Computed values

YMnCo4 (space group F-43m) / PBEsol+DMFT / long-time d-shell moment in the paramagnet (maximum over sites): 3.842 μB / highest instantaneous on-site magnetic moment of the d electrons: 3.942 μB
Ti$_8$CN$_4$ (space group R$\bar{3}$m) / PBEsol+DMFT / long-time d-shell moment in the paramagnet (maximum over sites): 0.133 μB / highest instantaneous on-site magnetic moment of the d electrons: 1.558 μB